| crystal | symmetry | system | functional | remark | result |
|---|---|---|---|---|---|
| SbB3N4 | Pmm2, #25 | - | vdW-DF-cx | - | density of states within about 0.2 eV of the Fermi level 0.225 states/eV per atom |
| PbSi4C3Ge2 | I-4m2, #119 | - | GFN1-xTB (tight binding) | - | density of states within about 0.2 eV of the Fermi level 0.066 states/eV per atom; shear modulus (Hill average) 65.14 GPa; Young's modulus (Hill average) 166.2 GPa; elastic constant C11 229.3 GPa; elastic constant C12 60.31 GPa; elastic constant C13 89.43 GPa |
| TiHf2C2N | P3m1, #156 | - | DFT (PBEsol) | - | density of states within about 0.2 eV of the Fermi level 0.210 states/eV per atom; Drude plasma energy (mean over directions) 4.988 eV; Drude plasma energy (in the basal plane) 5.330 eV; Drude plasma energy (along c) 4.222 eV; resistivity times mean free path, ρλ (mean over directions) 14.32 10⁻¹⁶ Ω m²; resistivity times mean free path, ρλ (in the basal plane) 12.51 10⁻¹⁶ Ω m² |
| La2TiFeO6 | R-3, #148 | +2% biaxial strain in the (0001) plane, other dimensions held | DFT (PBEsol) | - | density of states within about 0.2 eV of the Fermi level 0.335 states/eV per atom; spin polarisation near the Fermi level -100 %; largest spin moment on one atom 3.552 μB; mean in-plane stress, positive in tension 7.657 GPa |
| MnP-type NiSi | Pnma | +1.6% biaxial strain in the (001) plane | DFT-LDA | - | density of states within about 0.2 eV of the Fermi level 0.243 states/eV per atom |
| antiperovskite Gd3AlC | - | - | DFT (PBE) | - | density of states within about 0.2 eV of the Fermi level 0.477 states/eV per atom; spin polarisation near the Fermi level -13.99 %; largest spin moment on one atom 6.821 μB |
| Si7C | P-43m, #215 | - | PW91 | - | density of states within about 0.2 eV of the Fermi level 0.048 states/eV per atom |
| iron ditelluride | P-3m1, #164 | - | DFT (r2SCAN) | - | density of states within about 0.2 eV of the Fermi level 0.955 states/eV per atom; mean Fermi velocity 2.993 10⁵ m/s; spin polarisation near the Fermi level -41.61 %; largest spin moment on one atom 2.025 μB |
| VFeC | P3m1, #156 | +1.6% uniaxial strain along [0001], other dimensions held | revPBE | - | density of states within about 0.2 eV of the Fermi level 0.920 states/eV per atom; mean Fermi velocity 2.222 10⁵ m/s; spin polarisation near the Fermi level 21.09 %; largest spin moment on one atom 1.402 μB; energy relative to the unstrained cell 2.443 meV/atom; uniaxial stress, positive in tension 4.972 GPa |
| Ag3Sb | Pmm2, #25 | - | DFT (PBEsol) | - | density of states within about 0.2 eV of the Fermi level 0.275 states/eV per atom |
| SrCuSb | P63/mmc, #194 | +1% biaxial strain in the (0001) plane | DFT (PBEsol) | - | density of states within about 0.2 eV of the Fermi level 0.060 states/eV per atom; energy relative to the unstrained cell 1.988 meV/atom |
| SnZrSe2Te2 | - | two-dimensional crystal, -1.2% biaxial strain in its plane | MS2 | doubtful | density of states within about 0.2 eV of the Fermi level 0.159 states/eV per atom |